r²SCAN+D3(BJ)-ATM gives rhombohedral silver fulminate (AgNCO) a lowest optical phonon frequency at Γ (imaginary shown as negative) of 22.22 cm⁻¹, a mean high-frequency relative permittivity of 3.588, a directionally averaged long-wavelength refractive index of 1.894 and a double refraction (ne − no) of 0.370.